formula	space group	system	method	calculated energy gap [eV]
rhombohedral MgB2GeO6	R-3, #148	+3% shear strain between [1-100] and [0001]	HSE06	6.63